crystal & symmetry & system & method & result & measured \\
\hline
ordered Ta0.25Nb0.75B & Pm-3m, No. 221 & -1.6% uniaxial deformation along [110] & r2SCAN & DOS within ~0.2 eV of EF 0.208 states/eV per atom; E(ε) − E(0) 3.518 meV per atom; stress along the uniaxial loading direction (positive for tension) -5.868 GPa & - \\
HfNb6C2N5 & Imm2, No. 44 & under 4 GPa & r2SCAN & longest C–X distance (X = first-shell neighbor) 2.228 Å; volume strain εV -1.308 % & - \\
HoSCl & Pmmn & at 2 GPa & rev-vdW-DF2+SOC & maximum spin magnetic moment on a single atom 3.631 μ_B; maximum absolute site-resolved orbital moment m_orb 3.060 μ_B & - \\
V8Au intermetallic & I4/mmm, No. 139 & - & PBEsol & mean atomic volume 13.4 Å3/atom & - \\
TaCo2Al intermetallic & Fm-3m, No. 225 & - & PBEsol & lattice parameter a 5.899 Å; density 10.54 g/cm3; avg. NN distance rNN 2.555 Å; shortest Co nearest-neighbour distance 2.555 Å; longest Co–X distance (X = first-shell neighbor) 2.555 Å & a = 5.93 Å (298 K) \\
In4Al2P5As & P3m1 & - & SevenNet-0+D3(BJ) (machine-learned potential) & Voigt–Reuss–Hill shear modulus 26.52 GPa; E_Hill 70.61 GPa; elastic modulus C11 108.3 GPa; elastic modulus C12 52.34 GPa; elastic modulus C13 47.67 GPa; elastic modulus C33 115.5 GPa & - \\
platinum nickel germanide (PtNiGe2) & Pm, No. 6 & - & PET-OMat-S (machine-learned potential) & mean atomic volume 15.3 Å3/atom & - \\
radium palladium chloride (RaPdCl6) & R-3m, No. 166 & - & BEEF-vdW & Debye temperature ΘD from the average sound velocity 149.1 K & - \\